DFT results

When Ga₂LaNi₂ in I4/mmm is calculated with r2SCAN, the Ga 4s electron count per atom (filled states) is 1.2, the DOS-weighted average of E − E_F over occupied Ga 4s states is -6.74 eV, the Ga 4p electron count per atom (filled states) is 2.3 and the DOS-weighted average of E − E_F over occupied Ga 4p states is -2.64 eV. When AcSbS in P4/nmm is calculated with r2SCAN+rVV10, the Ac 6d electron count per atom (filled states) is 1.9, the Ac 5f electron count per atom (filled states) is 0.4, the DOS-weighted average of E − E_F over occupied Ac 5f states is -2.82 eV, the Sb 5s electron count per atom (filled states) is 1.6, the DOS-weighted average of E − E_F over occupied Sb 5s states is -9.05 eV and the Sb 5p electron count per atom (filled states) is 3.3. When TiFeNiIr in Pmmm is calculated with r2SCAN, the Ir 5d electron count per atom (filled states) is 8.1 and the DOS-weighted average of E − E_F over occupied Ir 5d states is -3.35 eV. We ran r2SCAN on CePbRh in P6̄2m and found that its Ce 5d electron count per atom (filled states) is 2.2, its DOS-weighted average of E − E_F over occupied Ce 5d states is -2.17 eV, its Ce 4f electron count per atom (filled states) is 1.1, its DOS-weighted average of E − E_F over occupied Ce 4f states is -0.34 eV, its Rh 4d electron count per atom (filled states) is 8.4 and its DOS-weighted average of E − E_F over occupied Rh 4d states is -2.16 eV. We ran r2SCAN on SrMgPt in P4/nmm and found that its Pt 5d electron count per atom (filled states) is 9.6 and its DOS-weighted average of E − E_F over occupied Pt 5d states is -3.06 eV. When CrMnPt6 in P4/mmm is calculated with r2SCAN, the Cr 3d electron count per atom (filled states) is 4.9, the DOS-weighted average of E − E_F over occupied Cr 3d states is -2.09 eV, the Mn 3d electron count per atom (filled states) is 5.5, the DOS-weighted average of E − E_F over occupied Mn 3d states is -2.97 eV, the Pt 5d electron count per atom (filled states) is 9.0 and the DOS-weighted average of E − E_F over occupied Pt 5d states is -3.58 eV. When SrFeSn3 in I4mm is calculated with r2SCAN, the Fe 3d electron count per atom (filled states) is 6.8, the DOS-weighted average of E − E_F over occupied Fe 3d states is -2.36 eV, the Sn 5s electron count per atom (filled states) is 1.6, the DOS-weighted average of E − E_F over occupied Sn 5s states is -7.19 eV, the Sn 5p electron count per atom (filled states) is 2.9 and the DOS-weighted average of E − E_F over occupied Sn 5p states is -2.65 eV. When CoCrGe in P6₃/mmc is calculated with r2SCAN, the Ge 4p electron count per atom (filled states) is 3.1 and the DOS-weighted average of E − E_F over occupied Ge 4p states is -4.33 eV. We ran r2SCAN on Bi₂O₁₂Sm₂Ti₃ in I4/mmm and found that its Sm 5d electron count per atom (filled states) is 1.1, its VBM-referenced center of mass of the occupied Sm 5d partial DOS is -2.98 eV, its Bi 6s electron count per atom (filled states) is 1.8, its VBM-referenced center of mass of the occupied Bi 6s partial DOS is -8.62 eV, its Bi 6p electron count per atom (filled states) is 1.3 and its VBM-referenced center of mass of the occupied Bi 6p partial DOS is -3.75 eV. When As₂CaMnRu in I4̄m2 is calculated with r2SCAN, the As 4p electron count per atom (filled states) is 4.0 and the DOS-weighted average of E − E_F over occupied As 4p states is -4.12 eV. We ran r2SCAN on BNiRh₂Y in P4/mmm and found that its B 2p electron count per atom (filled states) is 2.5 and its DOS-weighted average of E − E_F over occupied B 2p states is -4.73 eV. We ran r2SCAN on Cu₄GaP₁₀ in R3m and found that its Cu 3d electron count per atom (filled states) is 9.7, its DOS-weighted average of E − E_F over occupied Cu 3d states is -2.72 eV, its Ga 4s electron count per atom (filled states) is 1.3, its DOS-weighted average of E − E_F over occupied Ga 4s states is -6.02 eV, its Ga 4p electron count per atom (filled states) is 2.1 and its DOS-weighted average of E − E_F over occupied Ga 4p states is -3.55 eV. When CoLa₈Zn₂ in C2/m is calculated with r2SCAN, the Zn 3d electron count per atom (filled states) is 9.9 and the DOS-weighted average of E − E_F over occupied Zn 3d states is -7.07 eV. When Mo3Se3I in R-3 is calculated with r2SCAN, the Mo 4d electron count per atom (filled states) is 5.2, the DOS-weighted average of E − E_F over occupied Mo 4d states is -2.43 eV, the Se 4p electron count per atom (filled states) is 4.4, the DOS-weighted average of E − E_F over occupied Se 4p states is -3.23 eV, the I 5p electron count per atom (filled states) is 5.0 and the DOS-weighted average of E − E_F over occupied I 5p states is -3.57 eV. We ran r2SCAN+rVV10 on SrTe₂ in Pnma and found that its Te 5s electron count per atom (filled states) is 1.9, its VBM-referenced center of mass of the occupied Te 5s partial DOS is -10.65 eV, its Te 5p electron count per atom (filled states) is 4.7 and its VBM-referenced center of mass of the occupied Te 5p partial DOS is -2.24 eV. When CeK₂O₄Pu in P2/m is calculated with r2SCAN+U, the Pu 6d electron count per atom (filled states) is 1.2, the VBM-referenced center of mass of the occupied Pu 6d partial DOS is -4.55 eV, the Pu 5f electron count per atom (filled states) is 5.2, the VBM-referenced center of mass of the occupied Pu 5f partial DOS is -1.19 eV, the O 2p electron count per atom (filled states) is 4.9 and the VBM-referenced center of mass of the occupied O 2p partial DOS is -4.11 eV. When Al₂Eu₂Ge₄Sr in C2/m is calculated with r2SCAN, the Eu 5d electron count per atom (filled states) is 1.7, the DOS-weighted average of E − E_F over occupied Eu 5d states is -3.22 eV, the Eu 4f electron count per atom (filled states) is 6.9, the DOS-weighted average of E − E_F over occupied Eu 4f states is -0.32 eV, the Al 3p electron count per atom (filled states) is 1.9 and the DOS-weighted average of E − E_F over occupied Al 3p states is -4.30 eV. We ran r2SCAN on Mn₁₂P₃Si in P1 and found that its Mn 3d electron count per atom (filled states) is 5.7, its DOS-weighted average of E − E_F over occupied Mn 3d states is -2.71 eV, its Si 3p electron count per atom (filled states) is 3.4, its DOS-weighted average of E − E_F over occupied Si 3p states is -3.99 eV, its P 3p electron count per atom (filled states) is 4.1 and its DOS-weighted average of E − E_F over occupied P 3p states is -5.16 eV. We ran r2SCAN+rVV10 on La₃RhTe₂ in I4/mmm and found that its La 5d electron count per atom (filled states) is 2.0, its DOS-weighted average of E − E_F over occupied La 5d states is -2.71 eV, its La 4f electron count per atom (filled states) is 0.2, its DOS-weighted average of E − E_F over occupied La 4f states is -2.42 eV, its Rh 4d electron count per atom (filled states) is 8.3 and its DOS-weighted average of E − E_F over occupied Rh 4d states is -2.64 eV. We ran r2SCAN on Ca₂CuZn₅ in Cmcm and found that its Cu 3d electron count per atom (filled states) is 9.9, its DOS-weighted average of E − E_F over occupied Cu 3d states is -2.87 eV, its Zn 3d electron count per atom (filled states) is 10 and its DOS-weighted average of E − E_F over occupied Zn 3d states is -7.44 eV. We ran r2SCAN on GaIr₂Sr₂Zn in Ibam and found that its Ir 5d electron count per atom (filled states) is 8.6, its DOS-weighted average of E − E_F over occupied Ir 5d states is -1.84 eV, its Zn 3d electron count per atom (filled states) is 10, its DOS-weighted average of E − E_F over occupied Zn 3d states is -6.98 eV, its Ga 4s electron count per atom (filled states) is 1.3 and its DOS-weighted average of E − E_F over occupied Ga 4s states is -6.57 eV. When AuHf₄In in P4/mmm is calculated with r2SCAN, the In 5p electron count per atom (filled states) is 2.4 and the DOS-weighted average of E − E_F over occupied In 5p states is -2.86 eV. When Cu₅Pt in Cm is calculated with r2SCAN, the Pt 5d electron count per atom (filled states) is 9.2, the DOS-weighted average of E − E_F over occupied Pt 5d states is -3.40 eV, the Cu 3d electron count per atom (filled states) is 9.8 and the DOS-weighted average of E − E_F over occupied Cu 3d states is -2.79 eV. When Sc2GeP in R-3m is calculated with r2SCAN, the P 3p electron count per atom (filled states) is 4.0 and the DOS-weighted average of E − E_F over occupied P 3p states is -2.84 eV. We ran r2SCAN on Ta2NiAs in Amm2 and found that its Ta 5d electron count per atom (filled states) is 4.1, its DOS-weighted average of E − E_F over occupied Ta 5d states is -2.74 eV, its Ni 3d electron count per atom (filled states) is 8.8, its DOS-weighted average of E − E_F over occupied Ni 3d states is -2.50 eV, its As 4s electron count per atom (filled states) is 1.4 and its DOS-weighted average of E − E_F over occupied As 4s states is -13.16 eV. We ran r2SCAN on Zr4Ru7As6 in Im-3m and found that its As 4p electron count per atom (filled states) is 3.5 and its DOS-weighted average of E − E_F over occupied As 4p states is -4.86 eV. We ran r2SCAN+U on CsBaNpO4 in I4mm and found that its Cs 5p electron count per atom (filled states) is 5.9, its VBM-referenced center of mass of the occupied Cs 5p partial DOS is -8.51 eV, its Ba 5p electron count per atom (filled states) is 5.9, its VBM-referenced center of mass of the occupied Ba 5p partial DOS is -13.00 eV, its Np 6d electron count per atom (filled states) is 1.6 and its VBM-referenced center of mass of the occupied Np 6d partial DOS is -4.12 eV. We ran r2SCAN on LaNiSb₂ in I4/mmm and found that its La 5d electron count per atom (filled states) is 2.2, its DOS-weighted average of E − E_F over occupied La 5d states is -2.68 eV, its La 4f electron count per atom (filled states) is 0.2, its DOS-weighted average of E − E_F over occupied La 4f states is -1.62 eV, its Ni 3d electron count per atom (filled states) is 9.0 and its DOS-weighted average of E − E_F over occupied Ni 3d states is -1.70 eV. We ran r2SCAN+U on KO₆UW in Imma and found that its K 3p electron count per atom (filled states) is 6.0, its VBM-referenced center of mass of the occupied K 3p partial DOS is -13.52 eV, its U 6d electron count per atom (filled states) is 1.6, its VBM-referenced center of mass of the occupied U 6d partial DOS is -3.94 eV, its U 5f electron count per atom (filled states) is 2.5 and its VBM-referenced center of mass of the occupied U 5f partial DOS is -1.52 eV. We ran r2SCAN on AmNa₈O₁₈Si₆ in R3̄m and found that its Am 6d electron count per atom (filled states) is 1.4, its VBM-referenced center of mass of the occupied Am 6d partial DOS is -4.04 eV, its Am 5f electron count per atom (filled states) is 5.8, its VBM-referenced center of mass of the occupied Am 5f partial DOS is -1.36 eV, its Si 3p electron count per atom (filled states) is 0.9 and its VBM-referenced center of mass of the occupied Si 3p partial DOS is -5.03 eV. We ran r2SCAN+U+rVV10 on Tl2VBr4F2 in I4/mmm and found that its Tl 6s electron count per atom (filled states) is 2.0, its VBM-referenced center of mass of the occupied Tl 6s partial DOS is -3.37 eV, its Tl 6p electron count per atom (filled states) is 0.6, its VBM-referenced center of mass of the occupied Tl 6p partial DOS is -2.30 eV, its V 3d electron count per atom (filled states) is 3.0 and its VBM-referenced center of mass of the occupied V 3d partial DOS is -3.47 eV. When CeK₂S₆Sc₂ in C2/m is calculated with r2SCAN+rVV10, the S 3p electron count per atom (filled states) is 4.8 and the VBM-referenced center of mass of the occupied S 3p partial DOS is -1.46 eV.